Computed values

Crystal, Symmetry, Case, Method, Remark, Result
TlGaI4(010) surface, No. 14, "I (out of GaI) termination above I, I, Ga (out of GaI), I, Tl, Tl, I, GaI, I, I, I, I, GaI and I", r2SCAN+rVV10, -, outer atoms move out from slab middle (I) -0.08 Å
Sc2S3, C2/m, "(10-1) surface, ending in Sc2S3 over Sc2S3, from the bulk band edges", DFT (r2SCAN), -, electron affinity 4.48 eV
Sc4AgAl3(011) surface, No. 47, ScAg termination above ScAl, DFT (r2SCAN), -, work function 3.63 eV
AgAuP3(111) surface, No. 12, "half a layer of Ag termination above P, from the bulk band edges", DFT (r2SCAN), -, ionization energy 4.89 eV
sulvanite-type Cu3VSe4, -, interstitial vanadium, r2SCAN with HSE06 band edges, further charges may be stable, zero phonon line (electron capture at charge +2) 1.21 eV; relaxation energy (electron capture at charge +2) 0.15 eV; mean phonon energy (electron capture at charge +2) 24 meV; lower bound on the Huang Rhys factor (electron capture at charge +2) 6.3; classical barrier to nonradiative capture (electron capture at charge +2) 1.87 eV; emission peak if radiative (electron capture at charge +2) 1.06 eV
Na2OsO4, P-62m, "(21-30) surface, ending in O over NaO (out of NaO2), O, Na, Os (out of NaOs) and O, from the bulk band edges", hybrid DFT (HSE06), -, electron affinity 3.66 eV
LaBiCu2O2Se2, No. 99, "Zr_La, at the chemical potential limit most favorable to the defect", r2SCAN with HSE06 band edges, -, formation energy with Fermi level at valence band top (charge +1) 1.48 eV; formation energy with Fermi level at valence band top (charge 0) 2.49 eV
m-HfO2, -, nearest-neighbor Ba_Hf–Sn_Hf pair, PBE0, the host may rearrange around Ba_Hf–Sn_Hf(0), transition level above valence band (0/-1) 2.08 eV